HfTi2Al4 in I4/mmm, (101) face, 12.4 Å film / HSE06 / WF: 4.51 eV
Sc6PtTe2 in P-62m, (10-10) face, 6.7 Å film / HSE06 / WF: 3.24 eV
Rh4PtAl5 in P4/mmm, (110) surface, 6.2 Å film / WC / WF: 4.74 eV
AgCuIn2Bi2 in F222, (110) face, 9.7 Å film / r2SCAN / WF: 4.17 eV